Rh (Fm-3m), free-standing 0.66 nm thick (111) film, 3 atomic layers, with 8 F atoms/nm² adsorbed in an ordered layer on the top face
functional: r2SCAN
adsorption height of F relative to the highest film atom: 1.60 Å
minimum distance between adsorbed F and its nearest Rh neighbor: 2.10 Å

Mo (Im-3m), free-standing 1.78 nm thick (110) film, 8 atomic layers, with 7.1 F atoms/nm² adsorbed in an ordered layer on the top face
functional: r2SCAN
adsorption height of F relative to the highest film atom: 1.54 Å
minimum distance between adsorbed F and its nearest Mo neighbor: 2.10 Å